Calculated properties

FeIr3PtNi3 (space group P-4m2) | PET-OMat-S (machine-learned potential) | second-order elastic constant C44 139.0 GPa